Computed values

Calculations on a (11-20)-oriented surface of rhombohedral In2GaAl2P5 (R3m, #160) (film 4.0 angstroms in thickness) with PBE yield an ionization potential of 5.59 eV.
With MACE-MPA-0 (machine-learned potential), we obtain for Co3PtSi4 (R3) a volume of 11.7 Å³ per atom.
Calculations on a (110)-oriented surface of cubic Ru2FePb (Fm-3m, #225) (film 6.6 angstroms in thickness) with r2SCAN yield a computed band gap of 0.00 eV.
Calculations on In-site Ge (GeIn) (next to 1 As and 3 P) in monoclinic In2B2AsP3 (Pm, #6) (on 1 of 8 sublattice sites) with PBEsol yield a computed gap between filled and empty levels of 0.000 eV.
With MACE-MPA-0 (machine-learned potential), we obtain for OsO2 (P42/mnm) an energy of formation of -1.06 eV per atom. As measured, OsO2 (P42/mnm) has a formation enthalpy of -70.4 kcal/mol, or -1.02 eV/atom (298 K).
With PBE, we obtain for a (001)-oriented surface of scheelite-type BaWO4 (I4_1/a, #88) (film 12.9 angstroms in thickness) a mean distance to the nearest neighbour of 1.963 Å, a distance between the film's outermost nuclei of 11.53 Å and a shortest distance between two atoms of 1.786 Å.
With HSE06@PBE, we obtain for a (100)-oriented surface of tetragonal ordered Sn0.5Ge0.5O2 (I-4m2, #119) (film 3.9 angstroms in thickness) an ionization potential of 9.01 eV.
Calculations on a two-dimensional (2D) nanosheet of monoclinic PtPdSe2S2 (Pc, #7) (layer number N = 1) with rev-vdW-DF2 yield an electron affinity of 4.54 eV.
With PBEsol, we obtain for a (101)-oriented surface of argutite (GeO2) (film 7.2 angstroms in thickness) an ionization potential of 7.46 eV.
Calculations on a (11-20)-oriented surface of trigonal ordered Mg0.5Cd0.5S (P3m1, #156) (film 6.2 angstroms in thickness) with PBEsol yield an ionization potential of 6.10 eV.
With PBEsol, we obtain for the (0001) surface of geikielite (MgTiO3) (R-3) (18.5 Å film) an ionization potential of 5.94 eV.
With MACE-MPA-0 (machine-learned potential), we obtain for rhombohedral K4ZnCSe (R3m, #160) an energy of formation of 0.02 eV per atom.
Calculations on Al4As3P (P-43m) with AM05 yield a hole mass (harmonic mean over directions) of 0.253 m_e.
With PBEsol, we obtain for C-site P (PC) (site 4 of 6) in trigonal MoSiC2 (P3m1, #156) (on 1 of 24 sublattice sites) a substitution energy of -1.09 eV.
With rigid-ion Morse (force field), we obtain for cubic Al4MgZnO8 (F-43m, #216) a volume of 9.4 Å³ per atom.
Calculations on Si-site As (AsSi) in epsilon-FeSi (on 1 of 16 sublattice sites) with PBEsol yield a net spin moment of the cell of 1 μB and a largest spin moment on one atom of 0.141 μB.
Calculations on W-site In (InW) in cubic Nb3W (Fm-3m, #225) (on 1 of 8 sublattice sites) with SevenNet-l3i5 (machine-learned potential) yield a substitution energy of 0.93 eV.
Calculations on a (10-10)-oriented surface of 2H-GaAs (film 13.9 angstroms in thickness) with Tersoff (force field) yield a surface energy of 0.80 J/m². When GaAs (F-43m) is measured, the surface energy is 0.76 J/m² (single crystal, (110) face, double cantilever beam).
With MACE-MPA-0 (machine-learned potential), we obtain for a (110)-oriented surface of tetragonal Fe2CoAl (P4/mmm, #123) (film 7.7 angstroms in thickness) a surface energy of 1.97 J/m².
Calculations on monoclinic BaSnO2 (P2_1/c, #14) with HSE06@PBE yield a computed smallest direct gap of 2.223 eV.
With AM05, we obtain for a film, in (110) orientation, of ScAu2In (~7 Å thick, outermost Au replaced by Ag) (remark: doubtful) a density of states within about 0.2 eV of the Fermi level of 0.652 states/eV per atom.
Calculations on a film, in (001) orientation, of Nb (ca. 10 Å thick) with r2SCAN yield a density of states within about 0.2 eV of the Fermi level of 0.907 states/eV per atom.
With PBE+D3(BJ), we obtain for a neutral H interstitial in ZnCd3Se4 (P-43m) (32-atom cell, from the pure elements) (remark: doubtful: it includes the strain energy of another functional's geometry) a defect formation energy of 1.81 eV.
With PBE, we obtain for tetragonal WGeSi (I4mm, #107) a density of states within about 0.4 eV of the Fermi level of 0.209 states/eV per atom.